CuAu-I ordered In0.5Ga0.5As (P-4m2), point defect As(Ga), In and Ga in alternate (001) planes (the real alloy is mostly random), charge 0, atom: As with 4 As at 2.58 to 2.63 Å, part of the defect by r2SCAN meta-GGA => Bader charge of As (ground state) 0.25 e, change in the Bader charge of As (from the perfect crystal) 0.94 e
zinc-blende GaAs (F-43m), C on As's site, charge -1, atom: As with 4 Ga at 2.45 to 2.52 Å, 3.9 Å from the defect by r2SCAN meta-GGA => Bader charge of As (ground state) -0.68 e, change in the Bader charge of As (from the perfect crystal) -0.01 e